DFT results

formula	case	method	remark	result
the reaction CH3OH* → CH3O* + H* on Ru(0001) precovered with 2.9 CH2CHCH2 per nm²	1.02 nm² cell	harmonic transition-state theory on rev-vdW-DF2	this method missed its lab check on clean surfaces' barriers; any barrier to entering the layer is left out	log10 of the reaction probability per collision from the gas (300 °C, if the layer doesn't block it) -2.2
CH2CO adsorbed on the Rh(100) surface	-	RPBE//rev-vdW-DF2	the same calculation in rev-vdW-DF2 missed its lab check	adsorption energy (negative if bound) -1.23 eV; formation energy (against CH4(g), H2O(g) and H2(g)) 2.72 eV
few-layer WS2 (N = 6) with AbA BcB CaC BcB CaC BcB stacking	sites lettered from the bottom, anions in capitals	optB86b-vdW	not checked against measurements	mean electrostatic potential at layer 2's atoms minus layer 1's (from the bottom) -49.6 mV; mean electrostatic potential at layer 3's atoms minus layer 2's (from the bottom) -56.7 mV; mean electrostatic potential at layer 4's atoms minus layer 3's (from the bottom) 56.4 mV; mean electrostatic potential at layer 5's atoms minus layer 4's (from the bottom) -56.5 mV; mean electrostatic potential at layer 6's atoms minus layer 5's (from the bottom) 48.9 mV
one Ca atom on free-standing monolayer 1H-WS2 with O in place of one S of the upper face	where it lands from above	r2SCAN+rVV10	-	Bader charge of Ca 1.26 e; shortest Ca-O distance 2.17 Å; shortest Ca-S distance 2.88 Å; shortest Ca-W distance 3.30 Å
a-InGaZnO (In:Ga:Zn = 10:1:1)	Zn atom (bonded to 4 O; 3.67 Å from the defect) at an O vacancy holding one H (charge +1; as H on metal; the missing O was bonded to 2 In and 1 Ga; nearest metals Ga at 2.0 Å, In at 2.3 Å, In at 2.7 Å, Zn at 3.7 Å and Ga at 3.8 Å)	LAK on r2SCAN geometries	such values missed their lab check; a learned potential made the glass	quadrupole coupling C_Q of ⁶⁷Zn -25.4 MHz
tetragonal (P42/nmc) Hf0.25Zr0.75O2 with Al on 12.5% of the cation sites and compensating vacancies on 3.12% of the O sites	stress-free, one quasi-random Zr21Hf7Al4O62 cell	GGA-PBEsol	the same calculation in r2SCAN+rVV10 missed its lab check; the tetragonal cell is distorted, and is tetragonal only on average	mean static permittivity (at fixed strain) 27.1; lowest principal static permittivity (at fixed strain) 22.6; middle principal static permittivity (at fixed strain) 27.8; highest principal static permittivity (at fixed strain) 30.8
initially bare Mo(110), then modified (added H: 4.8 per nm²)	recoil ejection of MoH from the surface, kick along the outward normal to the group MoH as a whole with ligands that it shared with its neighbours, which has 10 Mo-Mo, 1 Mo-H and 2 H-Mo bonds to the surface and whose Mo lies 1.10 Å below the highest atom, 0.84 nm² cell at 0 K	RPBE on r2SCAN geometries	the same calculation in r2SCAN missed its lab check on differences between elements' cohesive energies	frozen-atom removal energy (to take neutral MoH far away with every atom frozen) 7.97 eV
beta-silicon nitride	Hf-for-Si substitution paired with O in an interstitial position, net spin 0 μB at charge 0 and 1 μB at charge -1	DD-r2SCAN	one charge is never the lowest (negative U)	transition level above valence band (0/-1) 3.09 eV; transition level below conduction band (0/-1) 3.86 eV